DFT results

Task: estimate the r2SCAN result for the TiV6Ge(100) surface [Pm-3].
Answer: surface energy γ 2.45 J/m²

Task: estimate the Boltzmann equation in r2SCAN+U result for juangodoyite Na2Cu(CO3)2 [P2_1/c].
Answer: relative contribution of phonon coherences to the lattice thermal conductivity at 300 K (BTE, r2SCAN+U) 24.00 % and average frequency-normalised phonon broadening at 300 K from r2SCAN+U Boltzmann transport calculations 5.50 %